Computed values

alpha-Al2O3 [R-3c], N on O's site next to interstitial Cu, charge +1, spin 1/2, about C1 symmetry, nucleus: O with 4 Al at 1.92 to 2.09 Å and 1 Cu at 2.04 Å, 2.04 Å from the atom with the most spin, mean of 2 alike by HSE -> p-orbital spin population in the atom's PAW sphere 0.025 electrons
the reaction Si2Cl6* → 2 SiCl3* on Co/Si-terminated CoSi(100) precovered with 2.6 Me-amd per nm², 1.56 nm² cell, Me-amd: N,N'-dimethylacetamidinate by RPBE//rev-vdW-DF2 (remark: the barrier may be too high, as the path starts above the reactants' lowest state; the barrier may be too low, as DFT didn't follow the whole path; the reactant is unbound in this method, so this means little) -> transition-state energy relative to the adsorbed reactant 0.62 eV
monoclinic ZrO2, complex formed by substitutional Ge on the Zr site and substitutional Nb on the Zr site, charge -2, spin 1/2, about C1 symmetry, nucleus: O with 1 Ge at 1.98 Å, 1 Nb at 2.00 Å and 1 Zr at 2.05 Å, 2.0 Å from the atom with the most spin by r²SCAN on HSE06 geometries (remark: in a test radical the isotropic part was over 25% off the all-electron value) -> ¹⁷O isotropic hyperfine coupling constant 1.89 MHz, anisotropic ¹⁷O hyperfine coupling constant b (A∥ = a + 2b) -1.14 MHz
clean (10-10) face of AlN, reaction C3H8(g) → CH(CH3)2* + H* (dissociative adsorption; CH(CH3)2 goes to the Al atom and H to the N atom) at two bonded surface atoms (bare Al and bare N), surface cell area 1.23 nm² by ωB97M-V//r²SCAN+rVV10 (remark: not checked against measurements) -> reactant adsorption energy (negative if bound) -0.64 eV, reaction energy relative to the separated reactants -1.67 eV
N2 on Cl-precovered Mo(110) (8.9 Cl/nm²), 1.12 nm² surface supercell by RPBE//rev-vdW-DF2 (remark: the same calculation in rev-vdW-DF2 missed its lab check on clean surfaces) -> E_ads (negative if bound) 0.06 eV
zinc-blende BN, complex formed by a vacancy on the N sublattice and the H interstitial, charge +1, spin 1/2, about C3v symmetry, nucleus: B with 1 H at 1.22 Å and 3 N at 1.54 Å, 1.22 Å from the atom with the most spin by HSE -> nuclear quadrupole coupling constant of ¹¹B -0.66 MHz, asymmetry parameter of the electric-field-gradient (EFG) tensor 0.00, Voronoi spin population of the atom 0.132 electrons, Ns↑ − Ns↓ in the atom's PAW sphere 0.031 electrons, p-orbital spin population in the atom's PAW sphere 0.134 electrons
the reaction SiH2I2* → SiHI2* + H* on Si-terminated C54-TiSi2(111) precovered with 4.4 CH3CH(CH3)O per nm², 1.36 nm² cell by harmonic transition-state theory on rev-vdW-DF2 (remark: this method missed its lab check on clean surfaces' barriers; the surface itself rearranges; the layer rearranges into a lower form than its reference; an adsorbed state may be short-lived; the layer has a lower arrangement that the search missed; counts from the reactant's rearranged layer; the top may be too high, as its layer is in a higher form than the reactant's; the search may have missed a lower arrangement of the layer) -> log10 of the forward rate constant in s⁻¹ at 200 °C -10.3, log10 of the forward rate constant in s⁻¹ at 300 °C -6.4, log10 of the forward rate constant in s⁻¹ at 400 °C -3.6
HfZrO4 [Pc], Pt on Hf's site, polar orthorhombic phase, Hf and Zr in alternate (001) planes, charge -3, spin 1/2, about C1 symmetry, nucleus: O with 2 Zr at 2.08 to 2.13 Å and 1 Hf at 2.14 Å, 2.71 Å from the atom with the most spin by PBEsol on HSE06 geometries (remark: this charge is never the stable one) -> ¹⁷O isotropic hyperfine coupling constant -8.52 MHz, anisotropic ¹⁷O hyperfine coupling constant b (A∥ = a + 2b) -1.36 MHz, ¹⁷O CQ -1.16 MHz, Voronoi spin population of the atom 0.013 electrons
amorphous Si3N4 with 4.3 F and 4.3 NH per nm², band of the N-H stretch of hydrogen-bonded NH bonded to two Si (2 modes per cell), 1.2 nm² supercell by rev-vdW-DF2 (remark: not checked against measurements; one small patch, and a learned potential made the glass) -> infrared intensity I⊥ (per cell, field perpendicular to the surface plane) 25 km/mol
HF–H3PO4 mixed-etchant cleavage of the Si-O bond of Si(OH)3-OH in aqueous solution, 3 extra explicit H2O, [preassociated etchant] = 1 M, associative mechanism by r²SCAN-D4/SMD//B3LYP-D4 (remark: this method missed its lab check) -> free energy of intermediate 2 (an adduct) with respect to the isolated reactants at 25 °C 10.4 kJ/mol, G(INT3, adduct) − G(separated reactants) at 25 °C 14.8 kJ/mol
bimolecular gas-phase abstraction step NH2 + In(CH3)3 → NH3 + In(CH2)(CH3)2 by transition-state theory with Eckart tunneling on PBE0-D3(BJ)//ωB97X-D3(BJ) -> log10 of the bimolecular rate constant in cm³/(molecule·s) at 100 °C (high-pressure limit) -15.0, log10 of the bimolecular rate constant in cm³/(molecule·s) at 200 °C (high-pressure limit) -14.8, log10 of the bimolecular rate constant in cm³/(molecule·s) at 300 °C (high-pressure limit) -14.6, log10 of the bimolecular rate constant in cm³/(molecule·s) at 400 °C (high-pressure limit) -14.4
amorphous phase of In-Ga-Zn-O with 3:2:1 cation stoichiometry, In atom (with a share of the trapped electrons; neighbours O at 2.16, 2.21 and 2.48 Å; nearest metal In at 2.97 Å; 3.63 Å from the defect) at an O vacancy holding one H (charge -1; as H on metal; the missing O was bonded to 1 In, 2 Ga and 1 Zn; nearest metals Ga at 1.8 Å, Ga at 2.2 Å, In at 2.5 Å, Ga at 3.0 Å and Zn at 3.2 Å) by HSE06 ΔSCF on r²SCAN geometries (remark: not checked against measurements; a learned potential made the glass; it may ionize in a larger cell; metals trap two of the electrons, and in HSE06 such forms are almost never as stable as charge +1; includes a lasting rearrangement of the glass; without the cell's charged background, about 0.2 eV higher per unit of positive charge) -> In 3d chemical shift in binding energy, referenced to the average of all In sites in the defect-free film -0.08 eV
CaO [Fm-3m], tensile loading in the [111] direction, uniaxial stress state by r²SCAN (remark: past the first instability in r2SCAN) -> transverse strain perpendicular to the loading direction and to [1-10] at 20% tensile strain -1.9 %, transverse strain perpendicular to the loading direction and to [1-10] at 22.5% tensile strain -1.7 %, transverse strain perpendicular to the loading direction and to [1-10] at 25% tensile strain -1.5 %, transverse strain perpendicular to the loading direction and to [1-10] at 27.5% tensile strain -1.1 %, transverse strain perpendicular to the loading direction and to [1-10] at 30% tensile strain -0.7 %, transverse strain perpendicular to the loading direction and to [1-10] at 32.5% tensile strain -0.4 %
ordered Ga0.875Al0.125As [F-43m], W interstitial, ordered phase of the alloy by DD-RSH-CAM (remark: a lower state may be missing; spin-orbit coupling matters here, and is left out; less sure for a partly filled d or f shell; a charge may not be stable; this method missed its lab check) -> (+3/+2) CTL above the VBM 0.04 eV, (+3/+2) CTL below the CBM 1.67 eV
polar orthorhombic HfO2 (space group Pca2_1) with 6.25% of the cations replaced by Sr and 6.25% by W, zero stress, single Hf28Sr2W2O64 SQS, homogeneous polarization switching via Pbcm, O ions crossing the cation planes by HSE06 on r²SCAN+rVV10 geometries -> computed Eg (at the transition state) 3.79 eV
ordered In0.5Al0.5P [P-4m2], substitutional Cr on the Al site by HSE (remark: this method missed its lab check on levels) -> ZPL of the conduction-band-to-defect transition (initial charge state 0) 1.39 eV, Franck-Condon shift dFC for capture of an electron by a center of charge 0 0.23 eV, average phonon energy for electron capture in charge state 0 37 meV, lower bound on the HR factor for electron capture at charge 0 6.3, classical NMP barrier (e⁻ capture, initial charge state 0) 1.47 eV, peak emission energy Eem for electron capture at charge 0 (if radiative) 1.16 eV
Si4O5N2 on (001) silicon, Si dangling bond (backed by three Si, a model of the Pb1 centre) with P in place of the Si (charge 0; 0.9 Å into the Si from the interface; nearest its centre are P at 0.0 Å, Si at 2.2 Å and Si at 2.3 Å) in a stack by PBEsol on HSE06 geometries (remark: atoms' shifts narrowly missed their lab check; one small model of the interface) -> defect-induced O 1s core-level binding-energy shift without final-state effects, for an individual atom 3.4 Å from the defect centre 0.05 eV, defect-induced O 1s core-level binding-energy shift without final-state effects, for an individual atom 3.5 Å from the defect centre -0.04 eV, defect-induced Si 2p core-level binding-energy shift without final-state effects, for an individual atom 3.6 Å from the defect centre -0.08 eV, defect-induced Si 2p core-level binding-energy shift without final-state effects, for an individual atom 3.7 Å from the defect centre -0.05 eV, defect-induced N 1s core-level binding-energy shift without final-state effects, for an individual atom 3.7 Å from the defect centre -0.05 eV, defect-induced Si 2p BE shift without final-state effects (one atom 3.8 Å from the defect center, lower signed value of the 2 site types there) -0.02 eV
zircon-type HfSiO4, complex formed by substitutional Al on the Si site and a Si antisite on the Hf site, most favourable atomic arrangement for each defect charge by DD-r²SCAN (remark: the pair may not be bound; not checked against measurements) -> (−2/−3) CTL above the VBM 7.07 eV, ∂(ε(-2/-3) − E_VBM)/∂P 52 meV/GPa, rate of change with pressure of EC − ET for the (-2/-3) level -27 meV/GPa
H2O2 on fluorinated rutile SnO2(110) (4.7 terminal F and 4.7 bridging F per nm²), undissociated, 0.78 molecules/nm² by RPBE-D3//r²SCAN+rVV10 (remark: not checked against measurements; the gap nearly closes, so it's sensitive to the cell and method; depends on the slab's thickness) -> adsorption energy E_ads (negative = exothermic) -0.52 eV
gaseous V(NEtMe)4, name: tetrakis(ethylmethylamido)vanadium by G0W0@ωB97X-D3(BJ)//ωB97X-D3(BJ) (remark: not checked against measurements) -> electron binding energy of occupied level 13, numbered downward from the highest with degenerate levels taken together 13.9 eV, electron binding energy of occupied level 14, numbered downward from the highest with degenerate levels taken together 14.4 eV, electron binding energy of occupied level 15, numbered downward from the highest with degenerate levels taken together 15.3 eV, electron binding energy of occupied level 16, numbered downward from the highest with degenerate levels taken together 15.6 eV, electron binding energy of occupied level 17, numbered downward from the highest with degenerate levels taken together 15.8 eV, electron binding energy of occupied level 18, numbered downward from the highest with degenerate levels taken together 16.2 eV
hydroxylated monoclinic HfO2(-111), with 2.3 terminal OH and 2.3 bridging OH per nm², surface Hf atom (bonded to 6 O, and to O of the adsorbate; 1.8 Å below the adsorbate-free surface's top heavy atom) beside intact adsorbed tBuOH, coverage 0.76 per nm² by r²SCAN ΔSCF on r²SCAN+rVV10 geometries (remark: its lab check passed, but had no case like this; its calibration, in a metal, may not carry over; less sure for a transition metal in a compound) -> Hf 4f7/2 BE (vs. E_vac of the adsorbate-free surface, one-point calibration to experiment) 21.57 eV
4H-SiC [P63mc], Cl on C's site next to Sc on Si's site, 4H polytype, charge -2, C1 symmetry by HSE06 at r²SCAN's lattice -> minimum Cl-Si bond distance at the defect site 2.134 Å
HfSi2 [Cmcm], C49 phase (c < a < b setting), uniaxial tension along [010], lateral stresses relaxed by r²SCAN -> length of the most stretched Hf–Si bond at 27.5% tensile strain 3.653 Å, length of the most stretched Hf–Si bond at 30% tensile strain 3.749 Å
low quartz (SiO2), complex formed by substitutional S on the O site and substitutional S on the O site, charge +1, spin 1/2, about C2 symmetry, nucleus: O with 2 Si at 1.60 to 1.63 Å, 3.06 Å from the atom with the most spin, mean of 2 alike by HSE -> ¹⁷O isotropic hyperfine coupling constant -2.13 MHz, anisotropic ¹⁷O hyperfine coupling constant b (A∥ = a + 2b) -1.03 MHz, ¹⁷O CQ -5.19 MHz, asymmetry parameter of the electric-field-gradient (EFG) tensor 0.24, Voronoi spin population of the atom 0.007 electrons, p-orbital spin population in the atom's PAW sphere 0.004 electrons
(2×1) Ge(100) with Br on every dimer atom, one each, etch step (*Ge)2(*GeBr)GeBr + Br(g) → Ge-Br-Ge, with the radical bridging the two atoms whose bond has parted (Br• breaking the Ge-Ge dimer bond), surface unit cell of 1.28 nm² by HSE06-D3(BJ)//r²SCAN+rVV10 (remark: this method missed its lab check on barriers; a barrierless path may exist; semilocal DFT tends to lower or remove radicals' barriers; the saddle may be that of another motion; without the halogen atom's spin-orbit coupling) -> saddle-point energy relative to the separated reactants -0.15 eV
O3/RuO2(110), clean surface, coverage 0.85 per nm², reacted: split into O2 (on Ru) and O (on Ru), 1 O-O bond opened by vdW-DF2 (remark: the same calculation in r2SCAN+rVV10 missed its lab check; other products may be lower) -> E_ads for reactive adsorption from the gas phase (negative if exothermic) -3.55 eV
Nb2N [P-31m], substitutional Ir on the N site, most stable of the symmetry-inequivalent sites, chemical-potential limits from the pure elements or the onset of spontaneous vacancies, other compounds neglected by r²SCAN (remark: not checked against measurements) -> Ir impurity formation energy in the Nb-rich limit, referenced to bulk Ir 3.52 eV, Ir impurity formation energy in the N-rich limit, referenced to bulk Ir 6.68 eV
Si(100)-(2×1), with one F on each dimer atom, surface F atom (bonded to Al of the adsorbate; 1.0 Å below the adsorbate-free surface's top heavy atom) beside reacted AlEt3 (split into C4H10AlF (with F from the slab, on F) and C2H5 (on Si)), coverage 0.85 per nm² by r²SCAN+rVV10 (remark: other products may be lower) -> surface–adsorbate F–Al bond length 1.73 Å
SiH2Cl adsorbed on Ni/Si-terminated NiSi(111) precovered with 0.6 iPr-dad per nm², 1.54 nm² cell, iPr-dad: 1,4-diisopropyl-1,4-diazabutadiene by optB88-vdW//rev-vdW-DF2 (remark: the same calculation in rev-vdW-DF2 missed its lab check on clean surfaces) -> formation energy relative to SiH4(g), HCl(g) and H2(g) -1.92 eV
Si(GeH3)(OH)F-GeH3 + CH3C(O)OOH reaction in water (Si-Ge bond oxidation, cluster model of SiGe), extra explicit H2O: 3, etchant: 1 mol/L, path: alternative to lowest found, mechanism: multistep oxidation by ωB97M-V/C-PCM//B3LYP-D4 (remark: this method missed its lab check; ωB97M-V's barriers for Ge and SiGe are far above those from measured etch rates) -> largest free energy barrier at 25 °C measured from the reactants or any preceding minimum 77.7 kJ/mol
gas-phase oxidative-addition pathway from Ru(C6H6) + PH3 to RuH(C6H6)(PH2) by CCSD(T)//ωB97X-D3(BJ) (ωB97X-V for some structures) (remark: the same calculation in ωB97M-V missed its lab check on transition metals' reaction enthalpies) -> ΔrH(298 K) -243.3 kJ/mol
bare (111)-oriented Ir, band of the Ir-H stretch of IrH bonded to 9 Ir (one mode per cell) at the reacting site before the step Br* + H* → HBr (earlier: HBr dissociates at a bond to H), 1.0 nm² supercell by r²SCAN+rVV10 (remark: not checked against measurements) -> infrared intensity I⊥ (per cell, field perpendicular to the surface plane) 1.0 km/mol